TiPd5In4 in Cmmm was studied in DFT-r2SCAN, where its volume equals 17 Å³ per atom.